Cd6S3Se2Te (Cm, monoclinic), neutral cadmium vacancy (site 6 of 6), 36-atom cell / r2SCAN+D3(BJ)-ATM (remark: doubtful) / total magnetic moment per cell 0.468 μ_B / largest atomic spin magnetic moment 0.102 μ_B